According to harmonic transition-state theory on optB88-vdW//rev-vdW-DF2, the splitting of surface-bound CH<sub>3</sub>CH<sub>2</sub>OH into surface-bound CH<sub>3</sub>CHOH and one H adatom on Mo(110) with C6H5C2H5 preadsorbed at an areal density of 1.7 nm⁻² (1.75 nm² cell, PhEt: ethylbenzene) (remark: the same calculation in rev-vdW-DF2 missed its lab check on clean surfaces' barriers; the search may have missed a lower arrangement of the layer; any barrier to entering the layer is left out) has a base-10 logarithm of the reaction probability per incident gas molecule at 300 °C, if not blocked by the layer of -3.0.

At the harmonic transition-state theory on optB88-vdW//rev-vdW-DF2 level, Al(CH<sub>3</sub>)<sub>3</sub>* → Al(CH<sub>3</sub>)<sub>2</sub>* + CH<sub>3</sub>* on Ru(10-15) precovered with 5.9 Al atoms/nm² (A = 1.35 nm²) (remark: the same calculation in rev-vdW-DF2 missed its lab check on clean surfaces' barriers; no saddle, as the path falls straight to the products; may be too fast, as any rise to the separated fragments isn't counted; further bonds break past the saddle) shows a log10 of the reaction probability per gas-surface collision at 300 °C of 0.0.

At the harmonic transition-state theory on r2SCAN+rVV10//rev-vdW-DF2 level, the elementary step HCHO* → CH<sub>2</sub>* + O* on PF<sub>3</sub>-covered Ir(111) with 2.9 preadsorbed PF<sub>3</sub> per nm² (A = 1.03 nm²) (remark: the same calculation in rev-vdW-DF2 missed its lab check on clean surfaces' barriers; any barrier to entering the layer is left out) shows a base-10 logarithm of the reaction probability per incident gas molecule at 300 °C, if not blocked by the layer of -2.5.

According to harmonic transition-state theory on optB88-vdW//rev-vdW-DF2, the elementary step HCHO* → HCO* + H* on PF<sub>3</sub>-covered Rh(111) with 3.0 preadsorbed PF<sub>3</sub> per nm² (A = 1.01 nm²) (remark: the same calculation in rev-vdW-DF2 missed its lab check on clean surfaces' barriers; any barrier to entering the layer is left out) has a base-10 logarithm of the reaction probability per incident gas molecule at 300 °C, if not blocked by the layer of 0.0.